formula  space group  system  method  remark  Al–B bond-stretching stiffness for each of the 4 B atoms closest to Al [eV/Å²]  Al–As bond-stretching stiffness for each of the 6 As atoms closest to Al [eV/Å²]
cubic BAs  No. 216  aluminum in an interstitial position, defect charge of +1  HSE06 hybrid DFT  rough, as its electronic state depends on the k-points; the force constants are rough  6.9  5.8